Calculated properties

With r²SCAN+rVV10, we obtain for the reaction O-SiPh(OMe)2* + H2O → O-SiPh(OH)(OMe)* + MeOH (co-reactant's ligand exchange; following O-H* + SiPh(OMe)3 → O-SiPh(OMe)2* + MeOH; the grafted Si is bonded to one O of the surface) on a-SiO2 surface, OH coverage 4.1 nm⁻² (1.45 nm² simulation cell) (remark: not checked against measurements; one patch of a glass that a learned potential made) an adsorption energy before reaction (negative if bound) of -0.65 eV, a reaction energy ΔE, separated reactants → separated products of 0.17 eV, a reaction energy for the lowest-energy site found, between separated reactants and separated products of 0.08 eV, a reaction energy ΔE, separated reactants → adsorbed products (before desorption) of -0.19 eV and a product desorption energy of 0.36 eV. With ωB97M-V//r²SCAN+rVV10, we obtain for the reaction BH3(g) + H* → BH2* + H2(g) (exchange with a surface group; the two bonds swap partners) at a surface Si atom on H-covered Si(110) (1.25 nm² cell) (remark: not checked against measurements) an adsorption energy before reaction (negative if bound) of -0.64 eV, a reaction energy ΔE, separated reactants → separated products of 0.20 eV, a reaction energy ΔE, separated reactants → adsorbed products (before desorption) of 0.15 eV and a product desorption energy of 0.05 eV.